## Ta8Au (I4/mmm), (001) surface, 5.1 Å film
HSE06 results
density of states within about 0.2 eV of the Fermi level: 0.853 states/eV per atom

## CaLa5(110) surface (P4/mmm, no. 123), 5.1 Å thick film
r2SCAN+SOC results
density of states within about 0.2 eV of the Fermi level: 1.637 states/eV per atom

## hexagonal tantalum disilicide(11-20) surface, 3.2 Å thick film
PBEsol results
remark: doubtful
density of states within about 0.2 eV of the Fermi level: 0.607 states/eV per atom

## Ni5GeAs2, (001) slab, ~11 Å thick, indexed on the ordered crystal's axes
HSE06 results
density of states within about 0.2 eV of the Fermi level: 0.354 states/eV per atom